Simulation summary

Formula & Symmetry & Method & Remark & E$_{form}$ [eV/atom] \\
\hline
CaCd7O8 & P3m1 & SevenNet-l3i5 (machine-learned potential) & - & -1.24 \\
TiCoNiAl & Pmmm & DFT (r2SCAN) & - & -0.48 \\
BeO2 & Pa-3 & r2SCAN+D3(BJ) & - & -1.54 \\
Ag2 Ir1 Ti1 & P4/mmm & DFT (PBEsol) & - & -0.07 \\
Au4 Fr4 S3 Se1 & Imm2 & DFT (r2SCAN) & - & -0.87 \\
SrMg2AuGa & I4mm & hybrid DFT (HSE06) & doubtful: it includes the strain energy of another functional's geometry & -0.46 \\
Co1 Ga1 Os1 Ti1 & F$\bar{4}$3m & RPA@r2SCAN & - & -0.46 \\
La1 P1 Zn5 & P4/mmm & PET-OMat-S (machine-learned potential) & - & -0.06 \\